Si dangling bond with three Si back-bonds in the near-interface region of Si(001) covered by HfO2, 0.7 Å into the Si from interface 2, the lower (001) face of Si against HfO2, total charge 0, reaction: Si-H + H′2 → Si-H′ + HH′ / r2SCAN+rVV10 (remark: one path at one site in one model; the same calculation in HSE06 missed its lab check) / energy barrier from the initial state to the transition state: 1.81 eV / ETS − EFS: 1.46 eV / EFS − EIS: 0.36 eV
SiO2 on fully strained Si0.5Ge0.5(001) (a∥ = a_Si), Si dangling bond (backed by two Si and one Ge, a centre of the Pb family) near the interface, 0.9 Å into the Si0.5Ge0.5 from interface 1, total charge 0, reaction: Si-H → H in one of that atom's back bonds / RPBE (remark: one path at one site in one model; the same calculation in HSE06 missed its lab check) / energy barrier from the initial state to the transition state: 1.58 eV / ETS − EFS: 0.03 eV / EFS − EIS: 1.55 eV